Computed values

HSE gives monoclinic Fe3CoNi6 [P21/m, #11] a theoretical band gap of 0.00 eV.
MACE-MPA-0 (machine-learned potential) predicts that BiNbO4 [I41/a] (remark: doubtful: the cell is unstable against strain in DFT) has an elastic constant C11 of 203.8 GPa, an elastic constant C12 of 114.3 GPa, an elastic constant C13 of 79.70 GPa, an elastic constant C33 of 189.4 GPa and an elastic constant C44 of 26.20 GPa.
GGA-PBEsol gives Ti3Fe2Ga [P4/mmm] a formation energy of -0.44 eV/atom.
DFT-LDA predicts that a (10-10)-oriented surface of hexagonal pentacopper silicide (Cu5Si) [P-62m, #189] (11.4 Å thick layer) has a theoretical band gap of 0.00 eV.
HSE12 gives a (100)-oriented surface of monoclinic HfNb2Sn [P21/m, #11] (4.2 Å thick layer) (remark: doubtful: it includes the strain energy of another functional's geometry) a surface energy of 2.13 J/m2.
GGA-PBEsol gives a neutral O vacancy (site 1 of 3) in monoclinic K2S2O5 [P21/m, #11] (simulation box of 36 atoms) a theoretical widest gap near the Fermi level of 2.439 eV and a theoretical gap between filled and empty levels of 2.439 eV.
DFT-LDA gives tetragonal FeRh2S4 [I41/amd, #141] a density of states within about 0.4 eV of the Fermi level of 0.606 states/eV per atom.
r²SCAN+D3(BJ) gives the (11-20) surface of Cu3Al4 [R-3m] (5.6 Å film) a work function of 4.30 eV.
GGA-PBEsol gives O-site F (next to 2 Ge) in orthorhombic GdMnGe2O7 [Cmme, #67] (substituted fraction x = 1/28) a net spin moment of the cell of 45 μB and a largest spin moment on one atom of 6.878 μB.
r²SCAN gives Au-site Ag in trigonal Ba2Au [P-3m1, #164] (substituted fraction x = 1/9) a lattice constant a of 4.773 Å, a lattice constant c of 7.711 Å, a mean distance from the doped site to its 6 nearest neighbours of 3.323 Å and a change in volume per atom of 0.454 %.
DFT-LDA predicts that vanadium-site Ti in cubic aluminum vanadate (AlVO4) [F-43m, #216] (x_Ti = 25%) (remark: doubtful) has a net spin moment of the cell of 0.000 μB and a largest spin moment on one atom of 0.000 μB.
r²SCAN gives the (110) surface of MoIr [P4/mmm] (9.7 Å film) a mean distance to the nearest neighbour of 2.672 Å, a distance between the film's outermost nuclei of 7.614 Å and a shortest distance between two atoms of 2.639 Å.